With HSE06, we obtain for the (100) surface of Li2RaSnSe4 (I-42m) (3.6 Å film) a calculated bandgap of 2.71 eV. With HSEsol, we obtain for a (110)-cut slab of MgYAuAg (≈7-Å-thick layer) a calculated bandgap of 0.00 eV. Calculations on Ti2ZnAl3 (Cmmm) with HSE12s yield a calculated bandgap of 0.00 eV. Calculations on Sr5CaAs4P2 (Amm2) with HSE06 yield a calculated bandgap of 0.72 eV.